triclinic Y$_{6}$CrGe$_{2}$S$_{14}$ (P1, triclinic) was studied in r2SCAN, where its splitting between the top valence band and the next same-spin band equals 1.26 eV.
Within r2SCAN, BaRh2In2 (C2/m) is found to have a number of electrons in occupied 5p states per Ba atom of 5.9, an E$_{F}$-referenced center of mass of the occupied Ba 5p partial DOS of -13.54 eV, a number of electrons in occupied 4d states per Rh atom of 8.5, an E$_{F}$-referenced center of mass of the occupied Rh 4d partial DOS of -2.13 eV, a number of electrons in occupied 5s states per In atom of 1.3 and an E$_{F}$-referenced center of mass of the occupied In 5s partial DOS of -5.67 eV.